First-principles data

PET-OMat-S (machine-learned potential) gives Ga₂MoVTa₂ (space group P4̄m2) a lowest optical phonon frequency at Γ (imaginary shown as negative) of 69.25 1/cm. DFT (r2SCAN) predicts that RbCu3SSe (space group P3m1) has a reciprocal of the direction-averaged inverse hole effective mass of 0.622 mₑ. r2SCAN+SOC gives GeSi5C2 (space group Pmm2) (+2.4% uniaxial strain along [100]) a density of states within about 0.2 eV of the Fermi energy of 0.033 states/eV per atom, a strain energy per atom of 5.903 meV/atom and a uniaxial stress σ (positive in tension) of 5.249 GPa. When Mg2TiO4 (Fd-3m) is measured, the formation enthalpy is -2164 kJ/mol (298 K). vdW-DF-cx predicts that Mg2TiO4 (space group Pbam) (remark: doubtful: it includes the strain energy of another functional's geometry) has a formation enthalpy of -3.02 eV atom⁻¹. hybrid DFT (HSE06) gives AlZr₃ (space group Pmmn) a density of states within about 0.2 eV of the Fermi energy of 0.595 states/eV per atom. AM05 gives MoCrLa₂O₈ (space group C2) (uniaxially strained by +2% along [001]) a net magnetic moment μ of 0.17 μB per atom. hybrid DFT (HSE06) gives Hf2TiZrN4 (space group P2/m) a formation enthalpy of -1.77 eV atom⁻¹. DFT (r2SCAN) predicts that AlPt₂Sr₂ (space group Immm) has a formation enthalpy of -0.94 eV atom⁻¹.